single nitrogen adatom on a bare NiAl(110) surface by transition-state theory on r2SCAN+rVV10 (remark: this method missed its lab check on barriers) => rate per path of hopping in the easiest direction (25 °C) 3.8e-13 s⁻¹, rate per path of hopping in the easiest direction (100 °C) 4.6e-08 s⁻¹, rate per path of hopping in the easiest direction (250 °C) 0.030 s⁻¹, rate per path of hopping in the easiest direction (400 °C) 49 s⁻¹
single Cu adatom on the Ta(110) surface alloy with 25 at.% Bi in the outermost layer by transition-state theory on PBEsol with r2SCAN+rVV10's prefactor (remark: not checked against measurements; the adatom is metastable, as it's lower once it enters or rearranges the surface; probably depends on the cell's size; the added element's arrangement is assumed) => rate per path of hopping in the easiest direction (25 °C) 0.036 s⁻¹, rate per path of hopping in the easiest direction (100 °C) 23 s⁻¹, rate per path of hopping in the easiest direction (250 °C) 36000 s⁻¹, rate per path of hopping in the easiest direction (400 °C) 2.2e+06 s⁻¹
single tin adatom on a bare GaN(10-10) surface by transition-state theory on HSE06//r2SCAN+rVV10 with r2SCAN+rVV10's prefactor (remark: the same calculation in r2SCAN+rVV10 missed its lab check on barriers; assumes that the spin changes freely along the path) => rate per path of hopping in the easiest direction (25 °C) 1300 s⁻¹, rate per path of hopping in the easiest direction (100 °C) 92000 s⁻¹, rate per path of hopping in the easiest direction (250 °C) 1.2e+07 s⁻¹, rate per path of hopping in the easiest direction (400 °C) 1.8e+08 s⁻¹
a single F adatom on Pd(100) by transition-state theory on PBEsol (remark: the same calculation in r2SCAN+rVV10 missed its lab check on barriers; only a scale, as the barrier is under 3 kT) => rate per path of hopping in the easiest direction (250 °C) 3.7e+11 s⁻¹, rate per path of hopping in the easiest direction (400 °C) 6.7e+11 s⁻¹